DFT results

At the DFT-r2SCAN level, triclinic SrAgI$_{3}$Br$_{3}$ (P1, no. 1) (remark: doubtful: it includes the strain energy of another functional's geometry) shows an excess enthalpy over a mechanical mixture of P$\bar{1}$ SrAgBr$_{6}$ and P$\bar{1}$ SrAgI$_{6}$ of -11.83 meV atom⁻¹. According to MACE-MPA-0+D3(BJ) (machine-learned potential), orthorhombic K$_{2}$Na$_{2}$TiTe$_{4}$ (C222, no. 21) has a V/N of 36.8 Å^3/atom. At the DFT-PBEsol level, orthorhombic GeSi$_{5}$ (Imm2, no. 44) (-2.25% axial strain along [010] at fixed cross-section) shows a strain energy of 5.992 meV atom⁻¹ and a uniaxial stress (tension positive) of -4.208 GPa. According to DFT (LDA), hexagonal tungsten (P6/mmm, no. 191) has a lowest q = 0 optical phonon frequency ν$_{opt}$ (minus sign if imaginary) of -200.4 cm⁻¹. According to AK13, cubic Ba$_{2}$GaSbO$_{6}$ (Fm$\bar{3}$m, no. 225) has an average electron effective mass of 0.19 mₑ. According to rVV10+SOC, monoclinic MoPt$_{2}$Se$_{4}$Te$_{2}$ (C2/m, no. 12) has a mean density of states in a window of roughly ±0.2 eV centred on E$_{F}$ of 0.379 states/eV per atom, a maximum local spin moment of 1.897 Bohr magnetons and a maximum absolute m$_{orb}$ over all atomic sites of 0.039 Bohr magnetons. At the DFT (LDA) level, Ca3AuN (Pm-3m, No. 221) shows a ΔH$_{f}$ of -0.92 eV atom⁻¹. At the DFT-PBEsol level, Ca2AuAs (Fm-3m) shows a ΔH$_{f}$ of -0.96 eV atom⁻¹. According to HISS, orthorhombic Ga$_{3}$InNAs$_{3}$ (Pmm2, no. 25) (remark: doubtful) has a calculated direct band gap of 0.693 eV. At the DFT-HSE06 level, orthorhombic HfCuAl (Immm, no. 71) (in the HfCuZn lattice) shows a mean density of states in a window of roughly ±0.2 eV centred on E$_{F}$ of 0.566 states/eV per atom. According to DFT-HSE06, tetragonal HfAg$_{2}$Au (I4/mmm, no. 139) (in the TiAg$_{2}$Au lattice) (remark: doubtful: it relaxed to a cell whose proportions differ from the given one's by over 8%) has a lowest q = 0 optical phonon frequency ν$_{opt}$ (minus sign if imaginary) of 93.82 cm⁻¹. According to SevenNet-l3i5 (machine-learned potential), ScAgCuSn (F-43m) (remark: without LO-TO splitting) has a highest phonon wavenumber at q = 0 (without LO–TO splitting) of 182 cm⁻¹. According to M08-SO, HfSnO4 (I-4m2) (+1.6% biaxial strain in the (110) plane) has a calculated direct band gap of 7.955 eV. According to DFT (LDA), Au3SnBiSb (Cmcm) (remark: doubtful: the cell and its end members may not have kept one structure) has an excess enthalpy over a mechanical mixture of I4/mmm Au$_{3}$SnSb$_{2}$ and I4/mmm Au$_{3}$SnBi$_{2}$ of -10.59 meV atom⁻¹. At the HLE16 level, orthorhombic Rb$_{2}$SnBrI$_{3}$ (Immm, no. 71) (in the Cs$_{2}$SnBrI$_{3}$ lattice) (remark: doubtful) shows a mean electronic dielectric constant ε$_{∞}$ of 3.736 and an isotropically averaged refractive index n(λ → ∞) of 1.933. According to DFT-PBEsol, rhombohedral Cd$_{2}$Zn$_{3}$S$_{2}$Te$_{3}$ (R3m, no. 160) ((0001) plane strained biaxially by +0.8%) has a lowest q = 0 optical phonon frequency ν$_{opt}$ (minus sign if imaginary) of 24.56 cm⁻¹. At the DFT-PBEsol level, cubic Mg$_{2}$RuH$_{6}$ (Fm$\bar{3}$m, no. 225) shows a calculated bandgap energy of 2.98 eV. At the PET-OMat-S (machine-learned potential) level, orthorhombic Ti$_{2}$Co$_{2}$Al (Immm, no. 71) shows a ΔH$_{f}$ of -0.44 eV atom⁻¹. At the vdW-DF3-opt2 level, NaBO2 (Cmc21) (+3% uniaxial strain along [010]) (remark: doubtful: it relaxed to a cell whose proportions differ from the given one's by over 8%) shows a strain energy of 2.572 meV atom⁻¹ and a uniaxial stress (tension positive) of 2.231 GPa. According to r2SCAN+rVV10, orthorhombic Hf$_{3}$SiO$_{8}$ (Immm, no. 71) has a calculated bandgap energy of 3.26 eV. At the DFT-r2SCAN level, B19 TiAu ((001) plane strained biaxially by +1%) (remark: without LO-TO splitting) shows a highest phonon wavenumber at q = 0 (without LO–TO splitting) of 210 cm⁻¹. At the PET-OMAD-S (machine-learned potential) level, orthorhombic AgPS$_{3}$ (Immm, no. 71) (remark: without LO-TO splitting) shows a highest phonon wavenumber at q = 0 (without LO–TO splitting) of 621 cm⁻¹. At the mTASK level, monoclinic Sc$_{2}$InAlN$_{4}$ (Pm, no. 6) shows an average electron effective mass of 0.28 mₑ. At the DFT-r2SCAN level, Sr4SSe3 (Cmmm) (remark: doubtful) shows an average electron effective mass of 0.40 mₑ.